DFT results

| Formula | Symmetry | Method | Remark | Result |
|---|---|---|---|---|
| K₂PtS₂ (011) on top of AlN (101̄0) | - | r²SCAN+rVV10 with HSE06 band edges | - | valence band offset Ev(K₂PtS₂) − Ev(AlN) 1.06 eV; conduction band offset Ec(K₂PtS₂) − Ec(AlN) -2.17 eV |
| ordered Ge₀.₁₂₅Si₀.₈₇₅ | #160 | HSE06 | - | smallest HSE06 direct gap between the first and second conduction bands near the band edge (up to 5 eV) 0.13 eV |
| film of Pt (100) on CaTiO₃ (010) | - | r²SCAN+rVV10 | this method failed a lab check: work of separation | W_sep 1.70 J m-2 |
| film of Li (100) on Nb₃Si₂ (100) | - | r²SCAN+rVV10 | - | W_sep 2.17 J m-2; d_min (film–substrate) 2.48 Å; V_CPD -1.34 eV |
| a-SiO₂/a-HfO₂ interface with Nd–Sr oxide interlayer (cation ratio 75:25) | - | r2SCAN | a learned potential made the glass | threshold voltage shift -0.916 V; increase in stack thickness 2.68 Å; (E − E_crystalline oxide) per cation -0.518 eV |
| I4/m Ga2Te5(121) on F-43m ZnTe(100) | - | r²SCAN+rVV10 | - | W_sep 0.370 J m-2; d_min (film–substrate) 2.62 Å; interface dipole Δ 0.0271 eV |
| Fd-3m Mg2GeO4(110) on Pnma LaScO3(001) | - | r²SCAN+rVV10 with HSE06 band edges | - | valence band offset Ev(Mg₂GeO₄) − Ev(LaScO₃) -0.502 eV; conduction band offset Ec(Mg₂GeO₄) − Ec(LaScO₃) -1.09 eV |
| film of Hf (0001) on SrN₆ (001) | - | r²SCAN+rVV10 | - | d_min (film–substrate) 2.04 Å; interface dipole Δ 0.195 eV |